Calculated properties

Formula & System & Theory & Remark & Result \\
\hline
a Ga vacancy near the interface of Al2O3 on Ga-terminated GaAs(001) & 0.8 Å into the GaAs from interface 1, the upper cation-terminated (001) face of GaAs against Al2O3, at a site bonded to 2 As + 2 O & TASK & one site in one model; one charge is only metastable; the same calculation in HSE06 missed its lab check & 0/-1 CTL relative to the GaAs VBM -0.22 eV \\
Ga_As near the HfO$_{2}$/GaAs(110) interface & 3.1 Å into the GaAs from interface 1, the upper (110) face of GaAs against HfO$_{2}$, site bonded to 4 Ga & HISS & one site in one model; a metastable level in HSE06; the same calculation in HSE06 missed its lab check & +1/0 CTL relative to the GaAs VBM 0.24 eV; 0/-1 CTL relative to the GaAs VBM 1.04 eV; -1/-2 CTL relative to the GaAs VBM 0.75 eV \\
H interstitial near where pseudomorphic Al$_{0.25}$Ga$_{0.75}$As meets the (001) face of GaAs & distance from interface 1 5.7 Å into GaAs, charge +1 structure bonded to 1 As + 1 Ga, charge -1 structure bonded to 1 Ga & r²SCAN & one site in one model; its depth differs with its charge; the same calculation in HSE06 missed its lab check & +1/-1 CTL relative to the GaAs VBM 0.59 eV \\